Computed values

## AgLuSSe [C2/m]
PBEsol results
mean distance from the Ag site to its 5 nearest neighbours: 2.662 Å